DFT results

Li2PbF6 [P-31m]; TM (remark: doubtful); hole mass (harmonic mean over directions): 5.453 m_e
SrRhO6I [#149]; mTASK (remark: doubtful); hole mass (harmonic mean over directions): 4.046 m_e
LaYTa2O8 [C2]; r2SCAN meta-GGA; hole mass (harmonic mean over directions): 1.960 m_e
Al4NP3 [#156]; DFT-LDA; hole mass (harmonic mean over directions): 0.429 m_e
CsTl2NbTe4 [#121]; LAK (remark: doubtful); hole mass (harmonic mean over directions): 0.538 m_e
Hf2SnSiO8 [#35]; r2SCAN meta-GGA; hole mass (harmonic mean over directions): 2.053 m_e
BaSrC2O6 [#6]; vdW-DF3-opt2; hole mass (harmonic mean over directions): 2.321 m_e; shear modulus (Hill average): 22.36 GPa; Young's modulus (Hill average): 59.14 GPa; highest zone-centre vibration of the computed cell: 1411 cm⁻¹; Poisson's ratio (Hill average): 0.322; longitudinal speed of sound in a polycrystal: 4.631 km/s
MgGa2S2Te2 [#5]; AK13 (remark: doubtful); hole mass (harmonic mean over directions): 0.520 m_e
KCoS2 [R3m]; DFT (PBEsol); hole mass (harmonic mean over directions): 2.094 m_e; shear modulus (Hill average): 42.79 GPa; Young's modulus (Hill average): 107.8 GPa; elastic constant C11: 152.1 GPa; elastic constant C12: 54.20 GPa
CsTlGeCl5Br [#44]; rev-vdW-DF2 (remark: doubtful); hole mass (harmonic mean over directions): 1.242 m_e
Sc2AlN3 [#47]; DFT (PBEsol) (remark: doubtful: the gap is so narrow that the bands may be inverted); hole mass (harmonic mean over directions): 0.286 m_e
NaAlSnS4 [#82]; r2SCAN meta-GGA (remark: doubtful); hole mass (harmonic mean over directions): 1.998 m_e
HgTlAs3O6 [R3]; vdW-DF; hole mass (harmonic mean over directions): 1.117 m_e
ZrAgGa [#216]; HSE06 hybrid DFT (remark: doubtful: the gap is so narrow that the bands may be inverted); hole mass (harmonic mean over directions): 0.130 m_e
CaAg2SiSe2S2 [#5]; r2SCAN+D3(BJ); hole mass (harmonic mean over directions): 0.363 m_e; energy of mixing from CaAg2SiSe4 and CaAg2SiS4 in the I222 structure: 5.337 meV/atom
Sr3CaAu2Sb2 [#115]; r2SCAN meta-GGA; hole mass (harmonic mean over directions): 0.138 m_e; highest zone-centre vibration of the computed cell: 176.0 cm⁻¹; energy of mixing from Sr2AuSb and Ca2AuSb in the Fm-3m structure: 9.272 meV/atom